Computed values

1. β-Si3N4(10-10) functionalized with NH2 at 4.5/nm² and NH at 4.5/nm², band of the Si-N stretch of NH2 bonded to Si (3 modes per cell), slab model with a cell area of 1.3 nm²: HSE06-D3(BJ) (remark: not checked against measurements) IR intensity per cell from the dynamic dipole normal to the surface 230 km/mol